Computed values

HSE06 ΔSCF on r2SCAN+rVV10 geometries run on α-cristobalite SiO2(101) with 4.9 single silanols per nm², surface O atom (bonded to Si, and to Mg of the adsorbate; 0.3 Å below the adsorbate-free surface's top heavy atom) beside the adsorbed product of the step O-Mg(C5H5)* + H2O → O-Mg(OH)* + CpH (earlier: MgCp2 binds at O-H and loses Cp as CpH), coverage 0.61 per nm² (remark: its lab check passed, but had no case like this; the product may have lower forms) finished: O 1s binding energy (referenced to the vacuum level of the adsorbate-free surface, calibrated to one measured line) = 535.91 eV, oxygen 1s core-electron binding energy shift (ΔCEBE) from the same level in the substrate = -2.05 eV